| crystal | symmetry | case | functional | remark | defect formation enthalpy ΔH_f [eV] |
|---|---|---|---|---|---|
| Na3Ba3PBi2 | P31m | neutral interstitial fluorine (F_i), 27-atom cell, from the pure elements | DFT-LDA | doubtful: it includes the strain energy of another functional's geometry | -4.4 |